| formula | system | method | interatomic distance d(Sb-Si) [Å] |
|---|---|---|---|
| gaseous Sb(SiH3)⁻ | doublet, anion of: (silyl)antimony | ωB97X-D3(BJ) | 2.489 |